Simulation summary

[r2SCAN] amorphous In-Ga-Zn-O (In:Ga:Zn = 1:1:2), 18 Ga atoms, no defects, quench #4 (remark: such values missed their lab check; a learned potential made the glass): mean absolute ⁷¹Ga quadrupolar coupling constant C_Q over all sites = 15.2 MHz, mean absolute ⁷¹Ga C_Q of the 15 GaO4 sites = 15.1 MHz, mean absolute ⁷¹Ga C_Q of the 3 GaO5 sites = 15.8 MHz
[r2SCAN with semicore states] amorphous InGaZnO4 generated with a cooling rate of 270 K/ps, 24 Ga atoms, no defects, quench #6 (remark: such values missed their lab check; a learned potential made the glass): mean absolute ⁷¹Ga quadrupolar coupling constant C_Q over all sites = 17.9 MHz, mean absolute ⁷¹Ga C_Q of the 18 GaO4 sites = 18.9 MHz, mean absolute ⁷¹Ga C_Q of the 5 GaO5 sites = 16.8 MHz
[r2SCAN with semicore states] indium gallium oxide (amorphous, 1 In per 1 Ga), 36 Ga atoms, no defects, quench #3 (remark: such values missed their lab check; a learned potential made the glass): mean absolute ⁷¹Ga quadrupolar coupling constant C_Q over all sites = 17.0 MHz, mean absolute ⁷¹Ga C_Q of the 23 GaO4 sites = 16.2 MHz, mean absolute ⁷¹Ga C_Q of the 11 GaO5 sites = 17.3 MHz
[LAK on r2SCAN geometries] amorphous Ga2O3, 72 Ga atoms, no defects, quench #3 (remark: such values missed their lab check; a learned potential made the glass): mean absolute ⁷¹Ga quadrupolar coupling constant C_Q over all sites = 17.4 MHz, mean absolute ⁷¹Ga C_Q of the 29 GaO4 sites = 17.7 MHz, mean absolute ⁷¹Ga C_Q of the 40 GaO5 sites = 17.2 MHz, mean absolute ⁷¹Ga C_Q of the 3 GaO6 sites = 17.0 MHz
[r2SCAN] amorphous In-Ga-Zn-O (In:Ga:Zn = 4:2:3), 16 Ga atoms, no defects, quench #3 (remark: such values missed their lab check; a learned potential made the glass): mean absolute ⁷¹Ga quadrupolar coupling constant C_Q over all sites = 15.2 MHz, mean absolute ⁷¹Ga C_Q of the 12 GaO4 sites = 15.0 MHz, mean absolute ⁷¹Ga C_Q of the 4 GaO5 sites = 16.0 MHz
[r2SCAN with semicore states] amorphous In-Ga-Zn-O (In:Ga:Zn = 2:1:1), 18 Ga atoms, no defects, quench #2 (remark: such values missed their lab check; a learned potential made the glass): mean absolute ⁷¹Ga quadrupolar coupling constant C_Q over all sites = 17.1 MHz, mean absolute ⁷¹Ga C_Q of the 12 GaO4 sites = 18.6 MHz, mean absolute ⁷¹Ga C_Q of the 6 GaO5 sites = 14.1 MHz
[r2SCAN with semicore states] amorphous In-Ga-Zn-O (In:Ga:Zn = 1:3:2), 36 Ga atoms, no defects, quench #1 (remark: such values missed their lab check; a learned potential made the glass): mean absolute ⁷¹Ga quadrupolar coupling constant C_Q over all sites = 18.4 MHz, mean absolute ⁷¹Ga C_Q of the 28 GaO4 sites = 18.8 MHz, mean absolute ⁷¹Ga C_Q of the 7 GaO5 sites = 16.4 MHz